Formula  Space group  Functional  Stiffness matrix element C11 [GPa]  Stiffness matrix element C12 [GPa]  Stiffness matrix element C13 [GPa]  Stiffness matrix element C33 [GPa]  Stiffness matrix element C44 [GPa]
OsCaO2Te  #123  SevenNet-0 (machine-learned potential)  224.4  232.0  56.82  117.1  -4.81
NaBr2Cl  P4/mmm  PET-MAD-S 1.6 (machine-learned potential)  31.16  8.59  0.59  59.45  -2.73